Calculations on enargite-type Cu₃PS₄ (-1.5% biaxial strain parallel to (010), zero out-of-plane strain) with MS0 yield a calculated bandgap of 1.63 eV.

With DFT-LDA, we obtain for Hf3ZrPd2 (P4mm) a calculated bandgap of 0.00 eV.

With DFT (PBEsol), we obtain for La₃CuN₃ (P4/mmm) (remark: without LO-TO splitting) an ω_max(Γ) of 608 cm-1.

Calculations on BaCo2F6 (P-31m) (+1.6% uniaxial strain along [11-20]) with HSE06 hybrid DFT (remark: without LO-TO splitting) yield an ω_max(Γ) of 439 cm-1.

Calculations on K₂HfF₄Cl₂ (C2/m) with PET-MAD-S 1.6 (machine-learned potential) yield a formation energy from the elements of -3.24 eV per atom.

Calculations on Nb₂ZnC (P6₃/mmc) (ε_biax = +2% in the (101̄0) plane) with PET-OMat-S (machine-learned potential) (remark: without LO-TO splitting) yield an ω_max(Γ) of 641 cm-1.

Calculations on Mo3Ta2NbC6 (P-3m1) with DFT (PBEsol) yield a lowest Γ-point phonon frequency excluding acoustic modes (imaginary reported as negative) of 79.12 cm-1.

With DFT (PBEsol), we obtain for TaAu₃ (P4/mmm) a mean atomic volume of 17.0 Å³ per atom.